Calculated properties

DFT-HSE06 gives CaMg30NbO32 (P4/mmm) a theoretical energy gap of 1.80 eV.

DFT-r2SCAN gives BaAg2BSe4 (I-42m) a theoretical energy gap of 0.00 eV.

DFT-HSE06 gives PuCe₃Li₃S₈ (R3̄m) a theoretical energy gap of 1.47 eV.

DFT-HSE06 predicts that BaCeCrN4 (P21/m) has a theoretical energy gap of 2.31 eV.

r2SCAN+rVV10 gives Pb₃Rb₂Cl₈ (C2/m) a theoretical energy gap of 3.78 eV.

DFT-r2SCAN predicts that AlPdNiZr (P6₃mc) has a theoretical energy gap of 0.00 eV.

DFT-HSE06 gives C14H20ClIrN2S (P-1) a theoretical energy gap of 3.06 eV.

DFT-HSE06 predicts that Zr₂O (Pnnm) has a theoretical energy gap of 0.00 eV.

DFT-HSE06 predicts that Sr2BN2Br (R-3m) has a theoretical energy gap of 3.54 eV.

DFT-HSE06 gives PuNaKBr₆ (P3̄1c) a theoretical energy gap of 2.19 eV.

DFT-HSE06 predicts that Ag₅LuBa₂S₆ (C2/m) has a theoretical energy gap of 2.30 eV.

DFT-HSE06 gives MoSb₂ (C2/m) a theoretical energy gap of 0.00 eV.